Calculated properties

According to PET-MAD-S 1.6 (machine-learned potential), HfTa2Nb3C6 (No. 8) (+3% biaxial strain in the (100) plane) has an E_strained − E_unstrained of 27.11 meV atom⁻¹ and a mean in-plane stress (negative in compression) of 13.21 GPa.